Calculated properties

| Crystal | Case | Theory | Remark | Result |
|---|---|---|---|---|
| In-Ga-Zn oxide (amorphous, 1:2:1 metal atomic ratio) | In atom (bonded to 5 O at 2.09 to 2.30 Å), defect-free, quenched sample 1 | r2SCAN with semicore states | such values missed their lab check, which had only other elements; a learned potential made the glass | ¹¹⁵In quadrupolar coupling constant C_Q -234 MHz |
| the gas-phase reaction Mo(PF3)6 → Mo(PF3)5 + PF3 | - | r2SCAN-D4//PBE0-D3(BJ) | the same calculation in ωB97M-V missed its lab check | Δ_rH(298 K) 182.4 kJ/mol |